First-principles data

harmonic transition-state theory on RPBE//rev-vdW-DF2 predicts that the reaction Ru(C2H5)Cp(CO)2* + O* → Ru(CH3CH)Cp(CO)2* + OH* on Ru(10-11) (remark: the barrier may be far too high, as the path may not begin at the reactant's lowest pose) has a common logarithm of the rate constant of the forward reaction in s⁻¹ per site, at 200 °C and unit coverages of -3.6, a common logarithm of the rate constant of the forward reaction in s⁻¹ per site, at 300 °C and unit coverages of -0.7 and a common logarithm of the rate constant of the forward reaction in s⁻¹ per site, at 400 °C and unit coverages of 1.4.